First-principles data

* KHg$_2$In$_2$ (I4/mmm): DFT (r2SCAN) formation energy -0.21 eV atom⁻¹
* Li12Cu5Al3 (Pmm2), no spin: DFT (PBE) volume per atom 15.8 Å³ per atom
* TlSi$_2$Te (P$\bar{3}$m1): DFT (PBE) volume per atom 28.7 Å³ per atom
* Gd$_2$PdO$_4$ (I4/mmm): r²SCAN+rVV10 formation energy -2.83 eV atom⁻¹
* LiLaCdAs2 (P-3m1): DFT (r2SCAN) formation energy -1.06 eV atom⁻¹
* orthorhombic YMnO$_3$: PBEsol+DMFT at 600 K, paramagnetic maximum instantaneous local moment along a single axis (DMFT) 3.97 μ_B, largest dynamically screened local magnetic moment along a single axis in the paramagnetic phase (DMFT) 3.9 μ_B, DMFT band gap in the paramagnetic phase 1.3 eV [experiment: YMnO3 (hexagonal, P63cm): optical gap 1.28 eV (single crystal, 298 K, absorption edge)]
* LiRhZn2 (Fm-3m): DFT (r2SCAN) formation energy -0.42 eV atom⁻¹
* LaNi2Ge (P63/mmc): DFT (r2SCAN) modulus of rigidity (G) 34 GPa, Young's modulus E 91 GPa
* Rb2LiYBr6 elpasolite (Fm-3m): hybrid DFT (HSE06) theoretical direct band gap 5.28 eV
* Ni$_4$GeSi (Pmc2$_1$): DFT (r2SCAN) formation energy -0.39 eV atom⁻¹
* bcc TeF6 (Im-3m): hybrid DFT (HSE06) theoretical direct band gap 7.39 eV
* Nb$_6$Co$_7$As$_7$ (R3): DFT (r2SCAN) formation energy -0.46 eV atom⁻¹
* Ra$_2$ScNbO$_6$ (Amm2): DFT (r2SCAN) net magnetization 0.00 μ_B/atom
* ZnTiF$_6$ (R$\bar{3}$): DFT (r2SCAN) mass density 3.65 g cm⁻³, decomposition energy (negative if stable) -49 meV/atom, energy of cohesion 4.71 eV atom⁻¹
* CsTcO(OH)F$_2$ (Pnma): hybrid DFT (HSE06) theoretical VBM–CBM gap 2.75 eV
* BeTe (P6$_3$mc): hybrid DFT (HSE06) theoretical direct band gap 3.69 eV [experiment: BeTe (zinc blende, F-43m): smallest direct gap 4.1 eV (300 K, optical reflection)]
* PdSnF6 (R-3): DFT (r2SCAN) volume per atom 14.1 Å³ per atom
* TlNO$_2$ (Amm2): HSE06+D3 formation energy -0.42 eV atom⁻¹ [experiment: TlNO2 (cubic, Pm-3m): formation enthalpy -142 kJ/mol (298 K)]
* TiWB$_4$ (P6/mmm): DFT (PBE) net magnetization 0.00 μ_B/atom
* L12 Ni$_3$Ge: the RPA on formation and cohesion (on PBEsol's orbitals) RPA formation energy -0.27 eV atom⁻¹ [experiment: formation enthalpy -117 kJ/mol]
* Li$_3$SrTaO$_5$ (P$\bar{1}$): DFT (r2SCAN) volume per atom 12.7 Å³ per atom
* Na$_2$Si$_2$S$_5$ (Cmcm), gap: HSE06, wavelength: 589, thickness: 500: r²SCAN with independent particles and HSE06's gap, where absorption reaches 1 per μm (remark: by direct transitions alone, 0.20 eV above the indirect gap) photon energy at which the absorption coefficient reaches 1 μm⁻¹ 4.77 eV
* Al(SeO$_3$)Br·6H$_2$O (R3c): r²SCAN+rVV10 volume per atom 9.6 Å³ per atom
* Fe3TiO6 (P1): r²SCAN+U theoretical VBM–CBM gap 1.06 eV
* Eu6N3I2Cl (P-3m1): DFT (r2SCAN) (remark: the magnetic order is undecided) net magnetization 3.50 μ_B/atom
* LiErS$_2$ (P6$_3$/mmc): rev-vdW-DF2 formation energy -1.91 eV atom⁻¹
* monazite-type CaSeO$_4$ (P2$_1$/c): DFT (r2SCAN) theoretical direct band gap 4.54 eV
* PdS$_2$ (P$\bar{3}$m1): vdW-DF-cx mass density 5.65 g cm⁻³, decomposition energy (negative if stable) 35 meV/atom, D(E$_F$) 0.34 per eV per atom [experiment: PdS2 (phase not stated): density 4.92 g/cm³ (phase prepared at 63 kbar, 1450 C, pycnometry)]
* LiAlB$_4$ (Immm): DFT (PBE) mass density 2.55 g cm⁻³, decomposition energy (negative if stable) 68 meV/atom, energy of cohesion 5.13 eV atom⁻¹, D(E$_F$) 0.21 per eV per atom
* MgGeAsP (I2$_1$2$_1$2$_1$): DFT (r2SCAN) mass density 3.61 g cm⁻³, decomposition energy (negative if stable) 13 meV/atom, energy of cohesion 3.34 eV atom⁻¹
* anti-Ruddlesden-Popper Ca4Sb2O (I4/mmm): an optimally tuned hybrid (PBE-based, with a spin-orbit correction) theoretical smallest vertical gap minus fundamental gap at the optimally tuned hybrid level 0.31 eV
* Na$_3$AgO$_2$ (Ibam): hybrid DFT (HSE06) theoretical VBM–CBM gap 2.27 eV